Q: What does GGA-PBEsol give for the (110) face of tetragonal AlNiRuTa in P4mm (6.4 Å thick layer)?
A: The average DOS within approximately ±0.2 eV of the Fermi level is 0.845 states/eV per atom.

Q: What does HSE06+D3(BJ)-ATM give for the neutral Zn vacancy (VZn) in rhombohedral ordered Mg$_{0.5}$Zn$_{0.5}$O in R$\bar{3}$m (biaxial ε$_{∥}$ = -1.5% in (0001) ({111} in cubic indices), 28 atoms/cell)?
A: The calculated largest eigenvalue gap in the neighborhood of the Fermi level is 4.497 eV, the calculated E$_{LUMO}$ − E$_{HOMO}$ is 0.000 eV, the M$_{tot}$ per cell is 2 μ_B and the largest single-site spin moment (m$_{max}$) is 0.201 μ_B.
Measurements on Mg0.5Zn0.5O (alloy) find a band gap of 4.5 eV (film, metastable solid solution).

Q: What does GGA-PBEsol give for a neutral Ga-on-Co antisite in Heusler Co2MnGa in Fm-3m (32-atom cell, from the pure elements) (remark: doubtful: it includes the strain energy of another functional's geometry)?
A: The energy of formation is 0.49 eV.

Task: estimate the LDA result for a 2D sheet of rhombohedral MgNSe$_{3}$ in R$\bar{3}$ (2-layer slab).
Answer: workfunction 5.57 eV

Task: estimate the GGA-PBEsol result for the (100) face of tetragonal MnCoPrSi$_{2}$ in I$\bar{4}$m2 (4.0 Å thick layer).
Answer: average nearest-neighbor distance 2.360 Å, extent of the slab's atomic coordinates along the surface normal 3.104 Å and shortest interatomic distance 2.262 Å

Task: estimate the GGA-PBEsol result for a Ge dopant on a Sn site (GeSn) (3-fold site) in rhombohedral Sn$_{2}$PbAu$_{2}$Mg in R3m (x_Ge = 7.14%).
Answer: average DOS within approximately ±0.4 eV of the Fermi level 0.390 states/eV per atom

Q: What does GGA-PBEsol give for the (11-20) surface of MoP in P-6m2 (6.4 Å film)?
A: The workfunction is 4.61 eV.

Q: What does GGA-PBEsol give for orthorhombic Sc$_{2}$InN$_{3}$ in Immm?
A: The volume per atom is 11.6 Å3/atom.

Task: estimate the MACE-MPA-0 (machine-learned potential) result for Cr4FeRu3N2 in I4/mmm.
Answer: volume per atom 10.9 Å3/atom

Q: What does GGA-PBE give for the (111) surface of Nb in Im-3m (10.5 Å film)?
A: The average nearest-neighbor distance is 2.735 Å, the extent of the slab's atomic coordinates along the surface normal is 8.894 Å and the shortest interatomic distance is 2.605 Å.

Q: What does rVV10 give for a Nb dopant on a W site (NbW) in monoclinic ordered W$_{0.5}$Mo$_{0.5}$O$_{3}$ in Pm (site fraction 1/4) (remark: doubtful)?
A: The M$_{tot}$ per cell is 0.329 μ_B and the largest single-site spin moment (m$_{max}$) is 0.029 μ_B.

Task: estimate the GGA-PBEsol result for a Mo dopant on a Sc site (MoSc) in hexagonal AgSc$_{2}$GeN$_{4}$ in P$\bar{6}$m2 (site fraction 1/8).
Answer: cell length a 3.590 Å, c-axis lattice parameter 9.190 Å, average of the 5 shortest interatomic distances from the doping site 1.998 Å and relative change in volume per atom 0.463 %

Task: estimate the GGA-PBEsol result for the (010) face of monoclinic SbPO$_{4}$ in P2$_{1}$/m (10.9 Å thick layer).
Answer: average nearest-neighbor distance 1.646 Å, extent of the slab's atomic coordinates along the surface normal 9.526 Å and shortest interatomic distance 1.528 Å

Q: What does PBE+D2 give for a 2D sheet of 2H-SnS$_{2}$ in P$\bar{3}$m1 (2-layer slab)?
A: The EA is 5.22 eV.
As measured, SnS2 (P-3m1) has an electron affinity of 4.2 eV.

Q: What does GGA-PBE give for the neutral Se vacancy (VSe) in tetragonal PbLi$_{4}$Se$_{2}$I$_{2}$ in P4/mmm (36-atom simulation cell) (remark: doubtful: the moment doesn't fit the electron count, so bands are partly filled on this k-mesh)?
A: The M$_{tot}$ per cell is 1.299 μ_B and the largest single-site spin moment (m$_{max}$) is 0.084 μ_B.

Q: What does GGA-PBE give for the (10$\bar{1}$0) face of rhombohedral BaCP$_{2}$ in R$\bar{3}$m (7.5 Å thick layer)?
A: The ionisation energy is 4.17 eV.

Q: What does GGA-PBEsol give for 1T-PtSe$_{2}$ in P$\bar{3}$m1?
A: The average DOS within approximately ±0.2 eV of the Fermi level is 0.249 states/eV per atom and the average v$_{F}$ is 4.821 10⁵ m/s.

Task: estimate the GGA-PBE result for the (10$\bar{1}$0) face of trigonal Sn$_{3}$Cu$_{2}$AuNi$_{6}$ in P$\bar{3}$m1 (7.3 Å thick layer) (remark: doubtful: it includes the strain energy of another functional's geometry).
Answer: surface energy per unit area 1.18 J/m^2

Q: What does PBE+D3 give for the (11$\bar{2}$0) face of rhombohedral AlGaO$_{3}$ in R3c (9.9 Å thick layer)?
A: The EA is 4.93 eV.

Q: What does HSE give for 6H-SiC in P6$_{3}$mc?
A: The calculated largest eigenvalue gap in the neighborhood of the Fermi level is 2.946 eV and the calculated E$_{LUMO}$ − E$_{HOMO}$ is 2.946 eV.
Experimentally, it has a band gap of 3.0 eV (6H, 300 K, indirect).

Task: estimate the GGA-PBEsol result for the neutral Cl vacancy (VCl) in rhombohedral CsICl$_{2}$ in R$\bar{3}$m (32-atom simulation cell).
Answer: M$_{tot}$ per cell 1 μ_B and largest single-site spin moment (m$_{max}$) 0.584 μ_B

Q: What does r²SCAN give for GeC2Si3N8 in Pm (remark: doubtful)?
A: The ΔE$_{f}$ is -0.34 eV atom⁻¹.

Task: estimate the LDA result for Ti3Al8 in C2/m.
Answer: average DOS within approximately ±0.4 eV of the Fermi level 0.551 states/eV per atom

Q: What does r²SCAN give for cuprite Cu$_{2}$O?
A: The cell length a is 4.247 Å.
In experiments on Cu2O (Pn-3m), a = 4.26 Å (cubic).